## free-standing ZrO2 slab (parent phase: polar orthorhombic Pca21, orientation: (111), cation layers: 6), polar axis c, with 1 × (OH⁻ added on the positive face and H⁺ added on the negative face) per 46 Å² cell
r2SCAN+rVV10 results
remark: not checked against measurements
polar displacement ratio u_mid/u_bulk (mid-film component along u_bulk): 103 %
abs. IP polar displacement, cations vs. anions, film center: 0.237 angstrom
relative cation–anion displacement at the centre of the film (positive for cations shifted towards the positive surface): 0.181 angstrom